We ran r2SCAN on NiAg6Au17 [P-62m] and found that its K<sub>0</sub> is 137 GPa.